Simulation summary

Within Stillinger-Weber (force field), Cd4S3Te [P-4m2] is found to have a single-crystal elastic constant C44 of 38.06 GPa, a Poisson's ratio (Hill) of 0.254, a polycrystalline P-wave velocity of 4.375 km s⁻¹, a transverse sound velocity v_t of the polycrystalline aggregate of 2.511 km s⁻¹ and a θ_D^el of 277.2 K.
Within PET-OMAD-S (machine-learned potential), SrMgCu2Cd2 [P-3m1] is found to have a single-crystal elastic constant C44 of 18.86 GPa, a Poisson's ratio (Hill) of 0.321, a polycrystalline P-wave velocity of 3.360 km s⁻¹, a transverse sound velocity v_t of the polycrystalline aggregate of 1.724 km s⁻¹ and a θ_D^el of 207.0 K.
Within DFT (PBEsol), Pb2SnSSe2 [P-3m1] is found to have a single-crystal elastic constant C44 of 50.36 GPa, a Poisson's ratio (Hill) of 0.263, a polycrystalline P-wave velocity of 3.639 km s⁻¹, a transverse sound velocity v_t of the polycrystalline aggregate of 2.063 km s⁻¹ and a θ_D^el of 228.4 K.
SrAgGaN [P4/nmm] was studied in PET-MAD-S 1.6 (machine-learned potential), where its single-crystal elastic constant C44 equals 40.15 GPa, its Poisson's ratio (Hill) equals 0.290, its polycrystalline P-wave velocity equals 4.408 km s⁻¹, its transverse sound velocity v_t of the polycrystalline aggregate equals 2.396 km s⁻¹ and its θ_D^el equals 297.6 K.
Within MACE-MPA-0 (machine-learned potential), FeNi5 [P-62m] is found to have a single-crystal elastic constant C44 of 71.43 GPa, a Poisson's ratio (Hill) of 0.309, a polycrystalline P-wave velocity of 6.002 km s⁻¹, a transverse sound velocity v_t of the polycrystalline aggregate of 3.152 km s⁻¹ and a θ_D^el of 471.2 K.
WTi2ZrC4 [R3m] was studied in MACE-MPA-0 (machine-learned potential), where its single-crystal elastic constant C44 equals 210.8 GPa, its Poisson's ratio (Hill) equals 0.241, its polycrystalline P-wave velocity equals 8.102 km s⁻¹, its transverse sound velocity v_t of the polycrystalline aggregate equals 4.731 km s⁻¹ and its θ_D^el equals 704.1 K.
HfRu2In [Fm-3m] was studied in DFT-LDA, where its single-crystal elastic constant C44 equals 103.8 GPa, its Poisson's ratio (Hill) equals 0.325, its polycrystalline P-wave velocity equals 5.092 km s⁻¹, its transverse sound velocity v_t of the polycrystalline aggregate equals 2.591 km s⁻¹ and its θ_D^el equals 343.8 K.
NbAu [P4/nmm] was studied in DFT (PBEsol), where its single-crystal elastic constant C44 equals 56.31 GPa.
Within PET-OMat-S (machine-learned potential), LuYPd4Al2 [P-6m2] is found to have a single-crystal elastic constant C44 of 37.63 GPa, a Poisson's ratio (Hill) of 0.332, a polycrystalline P-wave velocity of 4.376 km s⁻¹, a transverse sound velocity v_t of the polycrystalline aggregate of 2.197 km s⁻¹ and a θ_D^el of 276.4 K.
Within HSE12, VNb3 [P4/mmm] is found to have a single-crystal elastic constant C44 of -16.01 GPa.
Within SevenNet-l3i5+D3(BJ) (machine-learned potential), InBN2 [P-4m2] is found to have a single-crystal elastic constant C44 of 85.31 GPa, a Poisson's ratio (Hill) of 0.293, a polycrystalline P-wave velocity of 7.304 km s⁻¹, a transverse sound velocity v_t of the polycrystalline aggregate of 3.954 km s⁻¹ and a θ_D^el of 607.5 K.
HgZn3O4 [P-4m2] was studied in vdW-DF2, where its single-crystal elastic constant C44 equals 33.95 GPa, its Poisson's ratio (Hill) equals 0.375, its polycrystalline P-wave velocity equals 4.621 km s⁻¹, its transverse sound velocity v_t of the polycrystalline aggregate equals 2.068 km s⁻¹ and its θ_D^el equals 284.8 K.